We ran LAK on r2SCAN geometries on an O atom (bonded to 2 In and 2 Zn; 3.68 Å from the defect) at an O vacancy holding two H (charge 0; as two H on metals; the missing O was bonded to 3 In; nearest metals In at 1.9 Å, In at 2.3 Å, In at 2.4 Å, Zn at 3.2 Å and Zn at 3.3 Å) in a-In-Zn-O (cation ratio In:Zn = 1:1) (remark: such values missed their lab check; a learned potential made the glass; includes a lasting rearrangement of the glass) and found that its quadrupole coupling C_Q of ¹⁷O is -1.20 MHz.